ZrPd5Au6 in Immm, no. 71 was studied in DFT (r2SCAN), where its Pd–Au nearest-neighbor distance equals 2.80 Å and its Zr–Pd nearest-neighbor distance equals 2.80 Å.

Ni2PtSe6 in C2/m, no. 12 was studied in r2SCAN+rVV10, where its Ni–Se nearest-neighbor distance equals 2.38 Å and its Pt–Se nearest-neighbor distance equals 2.49 Å.

AcPdPt2Ga2 in P-3m1, no. 164 was studied in DFT (r2SCAN), where its Pt–Ga nearest-neighbor distance equals 2.54 Å, its Pd–Ga nearest-neighbor distance equals 2.76 Å and its Ac–Pt nearest-neighbor distance equals 3.27 Å.

Within r2SCAN+U, RbLiUBr5 in C2/c, no. 15 is found to have a Li–Br nearest-neighbor distance of 2.53 Å, a U–Br nearest-neighbor distance of 2.92 Å and a Rb–Br nearest-neighbor distance of 3.42 Å.

Cu2PuCl6 in P21/c was studied in r2SCAN+U+rVV10, where its Cu–Cl nearest-neighbor distance equals 2.25 Å and its Pu–Cl nearest-neighbor distance equals 2.60 Å.

Within DFT (r2SCAN), Pd9AlSn2 in P4/mmm, no. 123 is found to have a Pd–Al nearest-neighbor distance of 2.73 Å, a minimum Pd–Pd interatomic distance of 2.73 Å and a Pd–Sn nearest-neighbor distance of 2.81 Å.

Within DFT (r2SCAN), HfRhPtCu in Pmmm, no. 47 is found to have a Hf–Rh nearest-neighbor distance of 2.70 Å and a Pt–Cu nearest-neighbor distance of 2.70 Å.

NaTbF4 in I41/amd, no. 141 was studied in DFT (r2SCAN), where its Tb–F nearest-neighbor distance equals 2.29 Å and its Na–F nearest-neighbor distance equals 2.39 Å.

Cs3NdSb2O6 in P-3m1, no. 164 was studied in DFT (r2SCAN), where its Sb–O nearest-neighbor distance equals 1.94 Å, its Nd–O nearest-neighbor distance equals 2.39 Å and its Cs–O nearest-neighbor distance equals 3.18 Å.

Within r2SCAN+U, LiMn3Ti2O10 in P1 is found to have a Ti–O nearest-neighbor distance of 1.80 Å, a Mn–O nearest-neighbor distance of 1.82 Å and a Li–O nearest-neighbor distance of 1.98 Å.

Within DFT (r2SCAN), Sr2Ir3PtSi4 in P-4m2, no. 115 is found to have an Ir–Si nearest-neighbor distance of 2.43 Å, a Pt–Si nearest-neighbor distance of 2.47 Å and a Sr–Ir nearest-neighbor distance of 3.19 Å.

Within DFT (r2SCAN), Sr3BiRhO6 in R-3c, no. 167 is found to have a Rh–O nearest-neighbor distance of 2.08 Å, a Bi–O nearest-neighbor distance of 2.38 Å and a Sr–O nearest-neighbor distance of 2.58 Å.

Within DFT (r2SCAN), Pt3In7 in Im-3m is found to have a Pt–In nearest-neighbor distance of 2.79 Å.

Within r2SCAN+rVV10, C11H11ClN2O in P21, no. 4 is found to have a H–N nearest-neighbor distance of 1.01 Å, a C–H nearest-neighbor distance of 1.08 Å, a C–O nearest-neighbor distance of 1.27 Å, a C–N nearest-neighbor distance of 1.34 Å, a minimum C–C interatomic distance of 1.39 Å and a C–Cl nearest-neighbor distance of 1.73 Å.

UIClF in R3m, no. 160 was studied in r2SCAN+rVV10, where its U–F nearest-neighbor distance equals 2.42 Å, its Cl–F nearest-neighbor distance equals 2.94 Å and its U–I nearest-neighbor distance equals 3.29 Å.

Within r2SCAN+rVV10, CoPd5Se12 in C2/m is found to have a Co–Se nearest-neighbor distance of 2.38 Å and a Pd–Se nearest-neighbor distance of 2.50 Å.

Hf2MnCo6 in Fmmm was studied in DFT (r2SCAN), where its minimum Co–Co interatomic distance equals 2.28 Å, its Mn–Co nearest-neighbor distance equals 2.43 Å and its Hf–Co nearest-neighbor distance equals 2.69 Å.

Co3Ni in C2/m, no. 12 was studied in DFT (r2SCAN), where its minimum Co–Co interatomic distance equals 2.46 Å and its Co–Ni nearest-neighbor distance equals 2.47 Å.

La3MgN in Pmmm, no. 47 was studied in r2SCAN+rVV10, where its La–N nearest-neighbor distance equals 2.55 Å and its La–Mg nearest-neighbor distance equals 3.66 Å.

MgCo2(PO4)2 in C2/c, no. 15 was studied in r2SCAN+U, where its P–O nearest-neighbor distance equals 1.49 Å, its Co–O nearest-neighbor distance equals 1.93 Å and its Mg–O nearest-neighbor distance equals 1.98 Å.

RhIr5 in Cmmm was studied in DFT (r2SCAN), where its minimum Ir–Ir interatomic distance equals 2.69 Å and its Rh–Ir nearest-neighbor distance equals 2.71 Å.

Within DFT (r2SCAN), Sr2Pt3AlGe4 in P-4m2, no. 115 is found to have a Pt–Ge nearest-neighbor distance of 2.51 Å, an Al–Ge nearest-neighbor distance of 2.62 Å and a Sr–Ge nearest-neighbor distance of 3.29 Å.

Within r2SCAN+rVV10, CsSrPrBr6 in P-31c is found to have a Pr–Br nearest-neighbor distance of 2.92 Å, a Sr–Br nearest-neighbor distance of 3.03 Å and a Cs–Br nearest-neighbor distance of 3.57 Å.

Ba4RhIr2O10 in Cmc21, no. 36 was studied in DFT (r2SCAN), where its Ir–O nearest-neighbor distance equals 1.95 Å, its Rh–O nearest-neighbor distance equals 1.97 Å and its Ba–O nearest-neighbor distance equals 2.54 Å.

K4HfS4 in P-1, no. 2 was studied in r2SCAN+rVV10, where its Hf–S nearest-neighbor distance equals 2.37 Å and its K–S nearest-neighbor distance equals 3.05 Å.

PbSn2GeBr8 in P2/m was studied in r2SCAN+rVV10, where its Ge–Br nearest-neighbor distance equals 2.80 Å, its Sn–Br nearest-neighbor distance equals 2.95 Å and its Pb–Br nearest-neighbor distance equals 3.01 Å.

CsMnGe2Br8 in P-1, no. 2 was studied in r2SCAN+U+rVV10, where its Ge–Br nearest-neighbor distance equals 2.44 Å, its Mn–Br nearest-neighbor distance equals 2.48 Å and its Cs–Br nearest-neighbor distance equals 3.52 Å.

Within DFT (r2SCAN), Mg2TcGa3 in R-3m is found to have a Tc–Ga nearest-neighbor distance of 2.57 Å and a Mg–Ga nearest-neighbor distance of 2.93 Å.

Within r2SCAN+rVV10, K2MnTiS4 in Fddd is found to have a Ti–S nearest-neighbor distance of 2.27 Å, a Mn–S nearest-neighbor distance of 2.35 Å and a K–S nearest-neighbor distance of 3.44 Å.

Within DFT (r2SCAN), RhPdGe2 in Pmn21 is found to have a Pd–Ge nearest-neighbor distance of 2.44 Å and a Rh–Ge nearest-neighbor distance of 2.49 Å.

Within DFT (r2SCAN), Cu9Au2Zn in P4/mmm, no. 123 is found to have a minimum Cu–Cu interatomic distance of 2.55 Å, a Cu–Zn nearest-neighbor distance of 2.55 Å and a Cu–Au nearest-neighbor distance of 2.62 Å.

Within r2SCAN+rVV10, C22H28Br2N4O2PdS2 in P-1 is found to have a N–H nearest-neighbor distance of 1.02 Å, a H–C nearest-neighbor distance of 1.08 Å, a C–O nearest-neighbor distance of 1.23 Å, a N–C nearest-neighbor distance of 1.32 Å, a minimum C–C interatomic distance of 1.39 Å and a C–S nearest-neighbor distance of 1.70 Å.